Computed values

We ran HSE06 on a neutral copper vacancy (V_Cu) in orthorhombic AgCu2GaS4 in No. 31 (32-atom cell, from the pure elements) (remark: doubtful: it includes the strain energy of another functional's geometry) and found that its defect formation enthalpy ΔH_f is 2.55 eV.

When the neutral oxygen interstitial (O_i) in tetragonal ZrPd14Sn in No. 123 (32-atom cell, from the pure elements) is calculated with SevenNet-l3i5 (machine-learned potential), the defect formation enthalpy ΔH_f is -0.12 eV.